{"compound": "C on Si's site near the interface of SiO2 on 4H-SiC(11-20)", "system": "0.9 Å into the 4H-SiC from interface 1", "method": "HSE", "remark": "one site in one model; shallow levels aren't counted", "stable charge with the Fermi level at the VBM of 4H-SiC [e]": 0.00, "stable charge with the Fermi level at the CBM of 4H-SiC [e]": -1}